First-principles data

crystal  system  theory  remark  log10 of the reaction rate per bond in 1/s from the Eyring equation at 80 °C with 1 M etchant
SiGe cluster model Ge(SiH3)F2-H undergoing Ge-H oxidation by H2O2 in water  stepwise oxidative pathway, 1 M etchant, 3 added explicit waters  PBE0-D3(BJ)/SMD//B3LYP-D4  this method missed its lab check; the change with temperature is unreliable; ωB97M-V's barriers for Ge and SiGe are far above those from measured etch rates  -6.0